DFT results

r²SCAN predicts that scheelite calcium tungsten oxide has a maximum eigenvalue of the hole effective-mass tensor of 18.61 m₀, a splitting between the top two valence bands at the VBM of 0.00 eV, a minimum interband spacing to the next-higher band over near-edge electron states of 0.16 eV, a smallest separation ΔE$_{min}$ to the next band for near-edge hole states of 0.00 eV, an energy separation between the CBM and the opposite-spin conduction band edge of 0.00 eV and an absolute VBM offset between spin channels of 0.00 eV.
r2SCAN+rVV10 gives CsMn$_4$As$_3$ (P4/mmm) a maximum eigenvalue of the hole effective-mass tensor of 42.55 m₀, a splitting between the top two valence bands at the VBM of 0.00 eV, a minimum interband spacing to the next-higher band over near-edge electron states of 0.03 eV and a smallest separation ΔE$_{min}$ to the next band for near-edge hole states of 0.00 eV.
r2SCAN+rVV10 gives Si$_2$HI (P3m1) a maximum eigenvalue of the hole effective-mass tensor of 3.79 m₀, a splitting between the top two valence bands at the VBM of 0.00 eV, a minimum interband spacing to the next-higher band over near-edge electron states of 0.59 eV, a smallest separation ΔE$_{min}$ to the next band for near-edge hole states of 0.00 eV, an energy separation between the CBM and the opposite-spin conduction band edge of 0.00 eV and an absolute VBM offset between spin channels of 0.00 eV.
r²SCAN predicts that ordered Ge$_{0.5}$Si$_{0.5}$O$_2$ (P$\bar{4}$2$_1$m) has a maximum eigenvalue of the hole effective-mass tensor of 10.73 m₀, a splitting between the top two valence bands at the VBM of 0.00 eV, a minimum interband spacing to the next-higher band over near-edge electron states of 1.87 eV, a smallest separation ΔE$_{min}$ to the next band for near-edge hole states of 0.00 eV, an energy separation between the CBM and the opposite-spin conduction band edge of 0.00 eV and an absolute VBM offset between spin channels of 0.00 eV.